Simulation summary

Ra3Tc2O8 in R-3m; r2SCAN shifted to the HSE06 gap; refractive index in the long-wavelength limit: 2.02; high-frequency dielectric constant: 4.09; refractive index at a wavelength of 589 nm: 2.10; long-wavelength refractive-index anisotropy: 0.030; birefringence value (Δn) at λ = 589 nm: 0.032; Abbe number (νd): 12
YTeI in Pmmn; r2SCAN+rVV10 shifted to the HSE06 gap; refractive index in the long-wavelength limit: 2.46; high-frequency dielectric constant: 6.07; refractive index at a wavelength of 589 nm: 2.73; long-wavelength refractive-index anisotropy: 0.215; birefringence value (Δn) at λ = 589 nm: 0.391; E_onset (direct absorption, α = 1/μm): 2.77 eV
Rb3AcU2Te6 in C2/m; r2SCAN+rVV10 shifted to the HSE06 gap; refractive index in the long-wavelength limit: 2.44; high-frequency dielectric constant: 5.96; refractive index at a wavelength of 589 nm: 2.28; long-wavelength refractive-index anisotropy: 0.234; birefringence value (Δn) at λ = 589 nm: 0.039; E_onset (direct absorption, α = 1/μm): 1.32 eV
Tl2CdBr3F in Immm; r2SCAN+rVV10 shifted to the HSE06 gap; refractive index in the long-wavelength limit: 2.10; high-frequency dielectric constant: 4.42; refractive index at a wavelength of 589 nm: 2.19; long-wavelength refractive-index anisotropy: 0.102; birefringence value (Δn) at λ = 589 nm: 0.115; Abbe number (νd): 17
monoclinic scandium oxyfluoride; r2SCAN shifted to the HSE06 gap; refractive index in the long-wavelength limit: 1.81; high-frequency dielectric constant: 3.29; refractive index at a wavelength of 589 nm: 1.84; long-wavelength refractive-index anisotropy: 0.105; birefringence value (Δn) at λ = 589 nm: 0.114; Abbe number (νd): 48
CuGaCOCl4 in P-1; r2SCAN+rVV10 shifted to the HSE06 gap; refractive index in the long-wavelength limit: 1.73; high-frequency dielectric constant: 2.98; refractive index at a wavelength of 589 nm: 1.76; long-wavelength refractive-index anisotropy: 0.115; birefringence value (Δn) at λ = 589 nm: 0.126; Abbe number (νd): 36
Rb4Mg2PbSn in Amm2; r2SCAN shifted to the HSE06 gap; refractive index in the long-wavelength limit: 3.41; high-frequency dielectric constant: 11.6; refractive index at a wavelength of 589 nm: 2.98; long-wavelength refractive-index anisotropy: 0.644; birefringence value (Δn) at λ = 589 nm: 1.756; E_onset (direct absorption, α = 1/μm): 0.73 eV
KAuC2 in P4/mmm; r2SCAN shifted to the HSE06 gap; refractive index in the long-wavelength limit: 2.01; high-frequency dielectric constant: 4.06; refractive index at a wavelength of 589 nm: 2.15; long-wavelength refractive-index anisotropy: 0.717; birefringence value (Δn) at λ = 589 nm: 0.925; E_onset (direct absorption, α = 1/μm): 3.23 eV